Calculated properties

| formula | space group | case | functional | remark | result |
|---|---|---|---|---|---|
| Si | - | substitutional C atom adjacent to a substitutional Sb atom (C_{Si}–Sb_{Si}), μ_tot(q = +1) = 0 μB, μ_tot(q = 0) = 1 μB | HISS + one-dimensional multiphonon theory with HSE06 coupling | the pair isn't bound at some charges; the carrier changes its orbital on the way; from an extrapolated curve; near or past the s-wave limit, so it only shows fast capture; such values missed their lab check badly, and real capture can be far faster | direct multiphonon capture cross-section at 300 K (electron capture at charge +1) 2.9e-13 cm² |
| otherwise adsorbate-free GaAs(110) slab with an applied in-plane strain of −1.5% | - | reaction CH3* + H* → CH4(g) (recombinative desorption) at two bonded surface atoms (Ga-CH3 and As-H), 1.31 nm² surface cell | transition-state theory on RPBE//r2SCAN+rVV10 | r2SCAN+rVV10 missed its lab check on barriers; a higher saddle may lie on the way | log10 of the rate constant of crossing the barrier in s⁻¹ (400 °C) 2.4; log10 of the rate constant of crossing the barrier in s⁻¹ (550 °C) 4.4; log10 of the rate constant of crossing the barrier in s⁻¹ (700 °C) 5.7 |
| one Na atom on a suspended 1H-MoS2 monolayer having a single upper-face S vacancy, with 4% biaxial tensile strain | - | where the adatom comes to rest after approaching the upper face | r2SCAN+rVV10 | - | shortest Na-S distance 3.10 Å |
| the reaction HCHO* → HCO* + H* on Rh(111) precovered with 11.9 F per nm² | - | 1.01 nm² cell | optB88-vdW//rev-vdW-DF2 | not checked against measurements; an adsorbed state may be short-lived | reaction energy (each species adsorbed separately) 1.22 eV |
| Al2O3/4H-SiC(0001) | - | O vacancy (charge +2; 2.9 Å into the amorphous Al2O3 from the interface at the Si face (0001) of 4H-SiC; nearest its centre are Al at 2.2 Å, O at 2.3 Å and Al at 2.4 Å) in a stack | PBEsol on HSE06 geometries | atoms' shifts narrowly missed their lab check; one small model of the interface; includes a wider rearrangement of the stack; atoms move off their sites | initial-state O 1s binding-energy shift caused by the defect (one atom 3.2 Å from the defect's centre, the 3rd highest in value of 3 sorts there) 0.22 eV; initial-state O 1s binding-energy shift caused by the defect (one atom 3.2 Å from the defect's centre, the 2nd highest in value of 3 sorts there) 0.34 eV; initial-state O 1s binding-energy shift caused by the defect (one atom 3.2 Å from the defect's centre, the highest in value of 3 sorts there) 0.72 eV; initial-state O 1s binding-energy shift caused by the defect (one atom 3.3 Å from the defect's centre) 0.42 eV |
| ScF3(100) (6-fold coordinated site) | - | reaction Sc(py)* + 3 F* → Sc vacancy + ScF3(py)(g) (py = pyridine) at a top Sc atom (originally bonded to 6 F), 1.62 nm² surface cell | r2SCAN+rVV10 | not checked against measurements; a state may be metastable; includes a rearrangement of the surface; the vacancy's form may be peculiar to r2SCAN+rVV10 | desorption energy of the etch product 4.42 eV |
| tetragonal Ru2Al3 | I4/mmm | vacancy-mediated Mg diffusion, on the Al sublattice, in a pair with one Al vacancy | RPBE on r2SCAN geometries | not checked against measurements; an upper bound; activation energies built on it missed their lab check | migration barrier (within the (001) plane) 1.00 eV; upper bound on the migration barrier (in all three dimensions) 3.29 eV; top of the highest hop in which the guest moves (above the lowest guest-vacancy pair) 0.48 eV |
| amorphous gallium zinc oxide with an atomic Ga:Zn ratio of 5:1 | - | O atom (neighbours Ga at 1.86 Å (which has 4 O), Ga at 1.86 Å (4 O), Ga at 1.90 Å (4 O)), sample 7, generated by quenching, no defect introduced, smeared by 1 eV, energy axis anchored to the peak position measured for ZnO | LAK with a full core hole on r2SCAN geometries | such values missed their lab check; a learned potential made the glass | onset of the O K-edge absorption (where the cross-section reaches 0.25 Mb) 533.19 eV; centroid of the O K-edge absorption (over 528 to 548 eV) 538.75 eV; peak energy of the O K-edge absorption (the only peak) 537.4 eV |
| PtAl2 | Fm-3m | Zr migration by the vacancy mechanism, on Al's site, paired with a vacancy of Al | PBEsol on r2SCAN geometries | the same calculation in r2SCAN missed its lab check | activation energy of diffusion at a fixed vacancy concentration 0.76 eV |
| combined attack of HF and H3O⁺ on an AlF2(H2O)-NHAl(OH)2(H2O) cluster representing AlN with Al–N bond rupture in aqueous medium | - | explicit solvation by 3 extra waters, 1 molar etchant in preassociated form, bond from metal to entering group formed first | PBE0-D3(BJ)/SMD//B3LYP-D4 | this method missed its lab check; includes the metal's uptake of water; the metal may hold too few waters; forms with a further bridge, which can be much lower, were left out | Gibbs energy of the reactant complex relative to the separated reactants (25 °C) -47.1 kJ/mol; Gibbs energy of the first transition state relative to the separated reactants (Al-F forms and H transfer, 25 °C) -35.7 kJ/mol; Gibbs energy of the intermediate relative to the separated reactants (with the bond whole and a new group other than water on the metal, 25 °C) -63.1 kJ/mol; Gibbs energy of the second transition state relative to the separated reactants (Al-N breaks, 25 °C) -12.3 kJ/mol; Gibbs energy of the product complex relative to the separated reactants (25 °C) -125.2 kJ/mol |
| amorphous gallium zinc oxide with an atomic Ga:Zn ratio of 2:1 | - | O atom (neighbours Ga at 1.87 Å (which has 3 O), Ga at 1.88 Å (5 O), Ga at 1.98 Å (5 O); 3.06 Å from the defect) at an O vacancy (charge 0; the missing O was bonded to 3 Ga; nearest metals Ga at 1.4 Å, Ga at 1.6 Å, Ga at 2.0 Å, Zn at 3.4 Å and Ga at 3.5 Å), broadening of 1 eV, energy axis shifted so the ZnO peak matches experiment | r2SCAN with half a core hole | not checked against measurements; a learned potential made the glass | peak cross-section of the O K-edge absorption (1st of 4 peaks) 0.78 Mb; peak cross-section of the O K-edge absorption (2nd of 4 peaks) 1.02 Mb; peak cross-section of the O K-edge absorption (3rd of 4 peaks) 1.04 Mb; peak cross-section of the O K-edge absorption (4th of 4 peaks) 0.47 Mb |
| amorphous Si3N4 with 4.3 NH2 and 4.3 NH per nm² | - | reaction N-H* + SiH3(NiPr2) → N-SiH3* + HNiPr2 (first ligand exchange), 1.16 nm² cell | r2SCAN+rVV10 | this method missed its lab check on barriers; its edge-sharing tetrahedra may be unusually reactive; one patch of a glass that a learned potential made | activation barrier (from the adsorbed state) 1.20 eV; transition-state energy (relative to the separated reactants) 0.50 eV; reverse barrier (from the adsorbed products) 1.43 eV; overall barrier (largest rise from any state to a later one, desorption included) 1.20 eV |
| fluorinated (-111) surface of monoclinic HfO2 with 18.3 F atoms per nm² | - | N atom (bonded to 2 C and Ta; N-C 1.45 Å, N-Ta 2.04 Å) of intact adsorbed Ta(NMe2)5, at a coverage of 0.76/nm² | HSE06 ΔSCF on r2SCAN+rVV10 geometries | not checked against measurements; the surface is metastable, as it has a lower form; a bond of the surface opens | core-level N 1s binding-energy shift (relative to N bonded to 2 C and Ta in gaseous Ta(NMe2)5, a mean over 5 such atoms) 3.05 eV |
| the second intermediate in the aqueous cleavage of the Si-O bond of Si(OH)3-OSi(OH)F2 (a cluster model of SiO2) by water (helped by H3PO4) | - | 3 further explicit waters, etchant at 1 mol/L, associative path; at this point: adduct | ωB97M-V/SMD//B3LYP-D4 | - | Si-O Wiberg bond order (bond to the leaving group) 0.44 |
| short-circuited CoSi2(001)/Hf0.5Zr0.5O2(001)/CoSi2(001) capacitor with a ferroelectric Pca2_1 film and Si-terminated electrodes | - | 8 cation planes thick, ordered alloy, fluorite-type CoSi2 strained to fit the film, abrupt single-domain model, polarization counted from cubic fluorite, with 1/2 F added for each outermost cation at its top interface, at the top electrode | PBEsol on r2SCAN+rVV10 geometries | the same calculation in r2SCAN+rVV10 missed its lab check; the electrode is strained by up to 5.1%; an electrode reconstructed; includes any change in the interface's bonding | change in the electron barrier on polarization switching (pointing away from the electrode minus toward it) 0.00 eV |
| near-interface Si vacancy at SiO2 on Si(001) (model 3) | - | 4.9 Å into the Si from interface 1, Si coordination 4 | hybrid DFT (HSE06) | one site in one model | net spin moment (charge state +1) 1 μB; shortest distance across the vacancy, Si-Si (charge state +1) 2.78 Å; largest Hirshfeld spin of one atom, on Si (charge state +1) 0.42 μB |